Q: What does HSE06+D3 give for 2H-CrS2?
A: The lowest zone-centre optic mode frequency (negative when imaginary) is 22.02 cm⁻¹.

Q: What does WC give for monoclinic La3Pt6CuAu2 (#12) (remark: doubtful: it includes the strain energy of another functional's geometry)?
A: The formation energy from the elements is -0.7 eV atom⁻¹.

Task: estimate the DFT (r2SCAN) result for tetragonal LiLa2AuO2Te2 (#115) (biaxially strained by +1.5% in the (001) plane) (remark: without LO-TO splitting).
Answer: ω_max(Γ) 398 cm⁻¹

Q: What does DFT-PBEsol give for hexagonal ZrTiSi (#189)?
A: The elastic stiffness coefficient c33 is 200.6 GPa, the elastic stiffness coefficient c44 is 108.7 GPa, the isotropic Poisson ratio (VRH) is 0.249, the polycrystalline longitudinal sound velocity is 6.997 km s⁻¹, the transverse wave speed cT in a polycrystalline solid is 4.043 km s⁻¹ and the elastic Debye temperature θD is 518.0 K.

Q: What does WC give for CdTe (R3m)?
A: The calculated Eg is 0.5 eV.
As measured, CdTe (F-43m) has a band gap of 1.49 eV (300 K).

Task: estimate the r2SCAN+rVV10 result for Ti5S4 (I4/m).
Answer: mean atomic volume 16 Å³ per atom

Q: What does DFT (r2SCAN) give for triclinic KNaTeBrCl5 (#1)?
A: The ε∞ (isotropic average) is 2.965 and the n∞ (orientational average) is 1.722.

Q: What does DD-RSH-CAM give for MgSc2HfO6 (R3)?
A: The calculated minimum direct band gap is 8.113 eV.

Task: estimate the DFT (r2SCAN) result for tetragonal MoRu2Si (#123).
Answer: volumetric mass density 10.09 g cm⁻³, avg. NN distance rNN 2.544 Å, unit-cell edge length a 2.859 Å, unit-cell edge length c 6.567 Å and avg. NN distance at the Mo site (12 neighbors) 2.780 Å

Task: estimate the DFT-PBEsol result for orthorhombic KIn3Br4 (#65) (remark: doubtful).
Answer: electron effective mass 0.28 mₑ

Q: What does DFT (r2SCAN) give for VNb5N3 (Cm)?
A: The resistivity ρ at 300 K is 37 uOhm cm.

Task: estimate the DFT (r2SCAN) result for rhombohedral ordered In0.5Al0.5N (#166) (biaxially strained by +3.6% in the (0001) plane) (remark: doubtful).
Answer: average lattice thermal conductivity at 300 K 5.217 W m-1 K-1, lattice thermal conductivity perpendicular to the c axis at 300 K 4.597 W m-1 K-1, κL,c(300 K) 6.457 W m-1 K-1 and orientation-averaged phonon thermal conductivity at 300 K for isotopically pure material 5.219 W m-1 K-1

Q: What does MACE-MPA-0 (machine-learned potential) give for trigonal In2GaSb3 (#156)?
A: The elastic stiffness coefficient c44 is 16.64 GPa, the isotropic Poisson ratio (VRH) is 0.304, the hardness (Vickers, empirical estimate) is 2.938 GPa, the polycrystalline longitudinal sound velocity is 3.576 km s⁻¹, the transverse wave speed cT in a polycrystalline solid is 1.897 km s⁻¹ and the elastic Debye temperature θD is 194.8 K.

Task: estimate the DFT-PBEsol result for tetragonal SrZn3In (#107) (remark: without LO-TO splitting).
Answer: ω_max(Γ) 178 cm⁻¹

Task: estimate the MACE-MPA-0 (machine-learned potential) result for tetragonal VRuCu2 (#123).
Answer: GH 47.83 GPa, Young's modulus (Voigt–Reuss–Hill average) 132.1 GPa, elastic stiffness coefficient c11 218.7 GPa, elastic stiffness coefficient c12 207.2 GPa, elastic stiffness coefficient c13 142.5 GPa and elastic stiffness coefficient c33 247.3 GPa

Q: What does DFT (r2SCAN) give for Ca2MnAg3Ge4 (C222)?
A: The formation energy from the elements is -0.4 eV atom⁻¹.